Simulation summary

Formula; Symmetry; Case; Method; Calculated bandgap [eV]; observed
CH3Cl3Sn; Pnma; at 6 GPa; LDA; 3.26; -
K2ZnCl2Br2; I4/mmm; on the lattice of K2CdCl2Br2; PBEsol; 2.79; -
C2As2F12N2Te4; P21/c; at 2 GPa; rVV10; 1.28; -
NaAg3HfS4; P-43m; -; r2SCAN; 1.70; -
Ru8GaGe2; Immm; -; HSE06; 0.00; -
stibnite antimony(III) sulfide; -; -; HSE06+D3(BJ); 1.83; band gap = 1.63 eV (300 K, direct)
lithium hexafluoromolybdate(IV); P312; -0.5% biaxial strain in the (0001) plane; rSCAN; 0.00; -
HfVPd10; C2/m; -; PBEsol+DMFT; 0.00; -
Ti2NbCo6Ni3; R3m; +1% biaxial strain in the (11-20) plane; HSE06; 0.00; -
ordered In0.375Ga0.625As; R3m; at 1 GPa; PBEsol; 0.00; -
InAl2NAs2; P3m1; -; PBEsol+D3(BJ); 0.00; -
Ta2WGe2; P4/mbm; -; HSE06; 0.00; -